Calculated properties

| Compound | Symmetry | System | Theory | Result |
|---|---|---|---|---|
| K4PtNiH4 | P4/mmm | -1% uniaxial strain along [110] | MACE-MPA-0+D3(BJ) (machine-learned potential) | energy relative to the unstrained cell 0.214 meV/atom; uniaxial stress, positive in tension -0.351 GPa |
| Ca2CuBiO4 | P4/mmm | - | MACE-MPA-0 (machine-learned potential) | elastic constant C11 269.4 GPa; elastic constant C12 107.8 GPa; elastic constant C13 15.19 GPa; elastic constant C33 103.7 GPa; elastic constant C44 -12.49 GPa |
| Al5As3Sb2 | C2 | - | PET-OMAD-S+D3(BJ) (machine-learned potential) | volume 24 Å³ per atom |
| rhombohedral silver tantalate | R3c | - | MACE-MPA-0+D3(BJ) (machine-learned potential) | energy of formation -2.2 eV per atom |
| Zn2HgS2Se | Cm | - | LDA | lowest optical phonon at the zone centre (negative if imaginary) 40.74 cm⁻¹ |
| Nb2TaRe | P2/m | - | PBEsol | energy of formation -0.2 eV per atom |
| Sr2CaHf3O9 | P4/mmm | - | SevenNet-l3i5 (machine-learned potential) | energy of formation -3.3 eV per atom |
| TiNiZn2 | Fm-3m | - | PW91 | density of states within about 0.2 eV of the Fermi level 0.539 states/eV per atom; mean Fermi velocity 2.804 10⁵ m/s |
| InGa2Al2P5 | Imm2 | -3.6% biaxial strain in the (010) plane, other dimensions held | vdW-DF-cx | hole mass (harmonic mean over directions) 0.276 m_e; energy relative to the unstrained cell 35.65 meV/atom; mean in-plane stress, positive in tension -7.832 GPa |
| TiOsAs | P31m | - | MACE-MPA-0 (machine-learned potential) | lowest optical phonon at the zone centre (negative if imaginary) 61.56 cm⁻¹ |
| Mg6S5Te | P3m1 | - | revPBE | mean electron mass 0.26 electron masses |
| In3Cu3Sn2 | Pmm2 | - | MACE-MPA-0 (machine-learned potential) | energy of formation 0.2 eV per atom |
| NaYNi4Si2 | P-6m2 | - | r²SCAN | computed band gap 0.0 eV |
| AlBN2 | P3m1 | +2% biaxial strain in the (0001) plane | PBEsol | computed band gap 4.3 eV |
| NaLi3Ta2Nb2O12 | Cm | -1.5% biaxial strain in the (001) plane | CHGNet 0.3.0+D3(BJ) (machine-learned potential) | energy relative to the unstrained cell 2.571 meV/atom; mean in-plane stress, positive in tension -1.695 GPa |
| MgZnAsF | P3m1 | at 6 GPa | HSEsol | computed band gap 1.5 eV |